First-principles data

When CsHgSb (I4/mmm) is calculated with r²SCAN with spin-orbit coupling, the share of Rashba's pattern in the conduction edge's spins in r2SCAN is 0.00 % and the valley splitting of the valence edge in r2SCAN is 0.000 meV.